Calculated properties

GaAl₂Sb₃ [P2, No. 3], neutral Ga antisite on the Sb site (next to 3 Al and 1 Ga), calculated in a cell of 24 atoms by hybrid DFT (HSE06) → calculated widest DOS gap near the Fermi level EF 0.755 eV, calculated occupied-unoccupied gap 0.000 eV
V2MoSi [Ama2], (110) surface, 5.8 Å film by DFT (r2SCAN) → E_vac − EF 4.07 eV
Hf₂Ti₂N [Cmmm, No. 65] by DFT (r2SCAN) → ΔHf -0.82 eV per atom
PbSnSe₂ [P1̄, No. 2], neutral missing Pb atom (site 1 of 2), 24-atom supercell, referenced to the pure elements by DFT (r2SCAN) (remark: doubtful: the cells may differ in a second way, such as a distortion that only some of them made, so their differences needn't come from the stated change) → defect formation energy 1.23 eV